Calculated properties

| compound | system | method | remark | result |
|---|---|---|---|---|
| dissociation of adsorbed RhCl(PF3)2 into adsorbed Rh(PF3)2 and Cl on Rh(211) | - | optB88-vdW//rev-vdW-DF2 | this method puts whole depositions too far uphill; a bond is so stretched that an adsorbate may be little more than its pieces | reaction energy with each species adsorbed separately -0.63 eV |
| hexagonal molybdenum(IV) telluride | silicon substitutional on molybdenum (Si_Mo), each chemical potential set to the energy per atom of the pure element | DFT-HSE06 | a hybrid suits this metal reservoir poorly; not checked against measurements | energy of defect formation with the Fermi level at the gap centre 2.81 eV; lowest-formation-energy charge state at midgap 0.00 e; energy of formation for net charge +1 with the electron chemical potential at the VBM 2.52 eV; energy of formation for net charge 0 with the electron chemical potential at the VBM 2.81 eV; energy of formation for net charge -1 with the electron chemical potential at the VBM 3.43 eV; energy of formation for net charge -2 with the electron chemical potential at the VBM 4.56 eV |
| Os-site vacancy at the Os/Si-terminated surface of the CsCl-type OsSi(110) slab | unreconstructed | r2SCAN + transition-state theory with r2SCAN vibrations | this method missed its lab check on pure metals' adatoms; uses lower magnetic states in which it wasn't relaxed; this ideal face wouldn't be stable in equilibrium | log10[D_d (cm²/s)] along [001] at T = 300 °C -21.5 |
| amorphous mixed oxide of indium, gallium and zinc in the atomic proportions 2:2:1 | O atom (bonded to 2 In and 1 Ga; 2.63 Å from the defect) at interstitial H (charge -1; as H on metal; nearest metals Zn at 1.6 Å, In at 1.9 Å, In at 3.0 Å, Zn at 3.3 Å and Zn at 3.3 Å) | LAK on r2SCAN geometries | such values missed their lab check; a learned potential made the glass; usually not the lowest form at this charge; includes a lasting rearrangement of the glass | electric quadrupole coupling constant C_Q of the O-17 nucleus 3.73 MHz |
| monoclinic hafnium(IV) oxide | tungsten interstitial (W_i), each chemical potential set to the energy per atom of the pure element | r2SCAN with HSE06 band edges | a lower state may be missing; an unsure finite-size correction; not checked against measurements | energy of defect formation with the Fermi level at the gap centre 5.08 eV; lowest-formation-energy charge state at midgap 3 e |
| polar orthorhombic ZrO2 (space group 29) with a cation-site Ti fraction of 6.25% | in-plane lattice fixed to the polar phase's (001) plane at +2% biaxial strain, most stable orientation of this phase, one Zr30Ti2O64 special quasirandom structure | DFT-r2SCAN | not checked against measurements | ΔE relative to the polar Pca2_1 film -11.2 meV per formula unit |
| adsorbate-free Mo(110) | surface Mo atom (bonded to 10 Mo, and to F of the adsorbate; 0.1 Å above the adsorbate-free surface's top heavy atom; one of 5 alike) beside reacted SiF4 (split into F3Si (on Mo) and F (on Mo)), adsorbed at an areal density of 0.89/nm² | r2SCAN on r2SCAN+rVV10 geometries | other products may be lower | ground-state Bader charge of Mo 0.14 e; atoms-in-molecules (AIM) charge on Mo with the core vacancy present and its charge counted -0.29 e; highest minus lowest initial-state Mo 3d5/2 core-level shift (CLS) among like atoms 0.06 eV |
| the reaction cyclo[CH(O)CHCHCHCH]* → CHCHCHCHCHO* on Co(0001) | - | RPBE//rev-vdW-DF2 | - | activation barrier relative to the adsorbed reactant 0.52 eV |